DFT results

Q: What does r2SCAN meta-GGA give for CrCuCaSe$_3$ (space group P2$_1$/m)?
A: The electric field gradient V$_{zz}$ at Ca is 1.09 ×10²¹ V/m², the Ca-site field-gradient asymmetry parameter is 0.08, the modulus of the calcium nuclear quadrupole coupling e²Qq/h is 1.07 MHz, the highest Ca NQR frequency is 0.230 MHz, the electric field gradient V$_{zz}$ at Cu is -1.01 ×10²¹ V/m² and the Cu-site field-gradient asymmetry parameter is 0.83.

Task: estimate the r2SCAN+rVV10 result for NaTlBeI4 (space group P21/m).
Answer: electric field gradient V$_{zz}$ at Be -0.032 ×10²¹ V/m², Be-site field-gradient asymmetry parameter 0.61, modulus of the beryllium nuclear quadrupole coupling e²Qq/h 0.040 MHz and highest Be NQR frequency 0.021 MHz